Formula; Case; Method; Remark; Result
gas-phase dissociative electron attachment e⁻ + GaMe2(SMe) → GaMe(SMe)⁻ + CH3; -; r²SCAN-D4//ωB97X-D3(BJ); not checked against measurements; Eth (thermochemical, 0 K) 1.42 eV
amorphous In-Ga-Zn oxide (In:Ga:Zn = 5:1:6); "In atom (bonded to 6 O; 4.00 Å from the defect) at an O vacancy holding one H (charge +1; as H on metal; the missing O was bonded to 2 In and 2 Zn; nearest metals Zn at 2.0 Å, In at 2.3 Å, Zn at 2.4 Å, In at 2.5 Å and Zn at 2.9 Å)"; r²SCAN; "such values missed their lab check, which had only other elements; a learned potential made the glass"; "C_Q (e²qQ/h) of ¹¹⁵In -153 MHz; EFG asymmetry parameter η 0.88"